Task: estimate the HSE06 result for the (110) surface of Hf2MoRu in P4/mmm (11.4 Å film).
Answer: density of states within about 0.2 eV of the Fermi level 0.864 states/eV per atom

Q: What does HISS give for neutral Pb_{Ge} in a sheet of PbGe2Br6 (27-atom supercell)?
A: The calculated widest gap near the Fermi level is 3.559 eV and the calculated gap between filled and empty levels is 3.559 eV.

Q: What does MACE-MPA-0+D3(BJ) (machine-learned potential) give for the monoclinic KHO(0 1 0) surface in P2_1/c (7.9 Å slab)?
A: The surface energy is 0.5 J/m2.

Task: estimate the r2SCAN result for the rhombohedral Co2Sb3(10-11) surface in R-3c (5.2 Å slab).
Answer: work function 4.6 eV

Task: estimate the rev-vdW-DF2 result for Br_{Te} in rhombohedral Sc2AsTe in R-3m (1 of 7 replaced).
Answer: density of states within about 0.4 eV of the Fermi level 0.503 states/eV per atom

Task: estimate the optB88-vdW result for Bi_{Si} in hexagonal yttrium disilicide (YSi2) in P6/mmm (1 of 16 replaced).
Answer: density of states within about 0.4 eV of the Fermi level 0.506 states/eV per atom

Q: What does OFR2 give for neutral V_{Mn} in tetragonal MnAg2GeS4 in I-4 (32-atom supercell, referenced to the pure elements) (remark: doubtful: it includes the strain energy of another functional's geometry)?
A: The formation energy is 2.7 eV.

Q: What does N12 give for the tetragonal RuV8(1 0 1) surface in I4/mmm (11.2 Å slab) (remark: doubtful: it includes the strain energy of another functional's geometry)?
A: The surface energy is 3.0 J/m2.